| Formula | Space group | Method | Result |
|---|---|---|---|
| Bi₂Sb₂Sc₅ | Cmce, no. 64 | DFT (r2SCAN) | density of states at the Fermi level with spin-orbit coupling 0.43 per eV per atom |
| BaEuHgTe₃ | Cmcm, no. 63 | r²SCAN+rVV10 | density of states at the Fermi level with spin-orbit coupling 0.40 per eV per atom |
| Au₂EuP₂Sr | P3̄m1, no. 164 | DFT (r2SCAN) | density of states at the Fermi level with spin-orbit coupling 0.24 per eV per atom |
| BPdTa | Cmcm, no. 63 | DFT (r2SCAN) | density of states at the Fermi level with spin-orbit coupling 0.35 per eV per atom |
| GeIr₂Ni₆ | P1̄, no. 2 | DFT (r2SCAN) | density of states at the Fermi level with spin-orbit coupling 1.06 per eV per atom |
| Ca₂GaIr₂Mg₃ | Cm, no. 8 | DFT (r2SCAN) | density of states at the Fermi level with spin-orbit coupling 0.48 per eV per atom |
| BiLa₄Se₂Sn | P2/m, no. 10 | r²SCAN+rVV10 | density of states at the Fermi level with spin-orbit coupling 0.33 per eV per atom |
| BiNi₂Y₆ | Immm, no. 71 | DFT (r2SCAN) | density of states at the Fermi level with spin-orbit coupling 0.84 per eV per atom |
| IrNi₅Pt₆ | Immm, no. 71 | DFT (r2SCAN) | density of states at the Fermi level with spin-orbit coupling 0.99 per eV per atom; cohesive energy per atom with spin-orbit coupling (SOC) 5.09 eV per atom |
| CaPt₁₀Sr | Pmmm, no. 47 | DFT (r2SCAN) | density of states at the Fermi level with spin-orbit coupling 0.52 per eV per atom |
| Pt₅Sn | C2/m, no. 12 | DFT (r2SCAN) | density of states at the Fermi level with spin-orbit coupling 0.75 per eV per atom |
| Pt₃Rh | Pmmm, no. 47 | DFT (r2SCAN) | density of states at the Fermi level with spin-orbit coupling 1.28 per eV per atom; cohesive energy per atom with spin-orbit coupling (SOC) 5.20 eV per atom |
| Sc5Au4Al | P4/mmm | DFT (r2SCAN) | density of states at the Fermi level with spin-orbit coupling 0.59 per eV per atom |
| As₃BiY₄ | P6₃/mmc, no. 194 | r²SCAN+rVV10 | density of states at the Fermi level with spin-orbit coupling 0.21 per eV per atom |
| GePt₅Sb | P4/mmm, no. 123 | DFT (r2SCAN) | density of states at the Fermi level with spin-orbit coupling 0.60 per eV per atom |
| Ag2AuZn3 | Fmmm | DFT (r2SCAN) | density of states at the Fermi level with spin-orbit coupling 0.21 per eV per atom |
| Ag₂Pt₇Y₃ | R3̄m, no. 166 | DFT (r2SCAN) | density of states at the Fermi level with spin-orbit coupling 0.62 per eV per atom |
| Al₃LaPt | I4mm, no. 107 | DFT (r2SCAN) | density of states at the Fermi level with spin-orbit coupling 0.47 per eV per atom; cohesive energy per atom with spin-orbit coupling (SOC) 4.87 eV per atom |
| Al₂AuPtSr | P4/nmm, no. 129 | DFT (r2SCAN) | density of states at the Fermi level with spin-orbit coupling 0.49 per eV per atom |
| Nb5Bi | Cmmm | DFT (r2SCAN) | density of states at the Fermi level with spin-orbit coupling 0.76 per eV per atom |
| Pd2CuAgAu4 | P4/mmm | DFT (r2SCAN) | density of states at the Fermi level with spin-orbit coupling 0.32 per eV per atom |
| Au₆SbZn | P4/mmm, no. 123 | DFT (r2SCAN) | density of states at the Fermi level with spin-orbit coupling 0.34 per eV per atom |
| Ta2NbIr3 | Imma | DFT (r2SCAN) | density of states at the Fermi level with spin-orbit coupling 0.66 per eV per atom; cohesive energy per atom with spin-orbit coupling (SOC) 7.40 eV per atom |
| AgLaPt₄ | F4̄3m, no. 216 | DFT (r2SCAN) | density of states at the Fermi level with spin-orbit coupling 0.87 per eV per atom |